When the reaction B-O + H2 → B-H + H-O of one molecule with one B-O bond in borophosphosilicate glass with three B and two P to 14 Si (modelled as Si28B6P4O75) (at one 1.35 Å bond picked for a low transition state, with the attacked B bonded to 3 O, and the leaving O to 1 B and 1 Si at an angle of 134° to the bond, with the molecule beside it, before it reacts) is calculated with r2SCAN+rVV10 (remark: the glass is a bond-switching model), the B···O separation of the attacked centre and the leaving atom is 1.35 Å, the distance of the molecule's attacking hydrogen atom from the attacked boron atom is 2.64 Å, the d(H_attacking–H_transferred) is 0.75 Å and the O···H distance (leaving atom to transferred atom) is 3.10 Å. When the reaction B-O + HF → B-F + H-O of one molecule with one B-O bond in borosilicate glass (Si30B8O72 model, Si:B = 15:4) (after reaction at one typical site with bond length 1.36 Å, attacked B bound to 3 O, leaving O bound to 1 B and 1 Si with a bond angle of 125°) is calculated with r2SCAN+rVV10 (remark: the glass is a bond-switching model; the attacked bond doesn't fully break), the B···O separation of the attacked centre and the leaving atom is 1.64 Å, the distance from the molecule-derived F to the attacked B site is 1.38 Å, the distance between the attacking molecule's fluorine and the transferring hydrogen is 2.73 Å and the O···H distance (leaving atom to transferred atom) is 0.98 Å.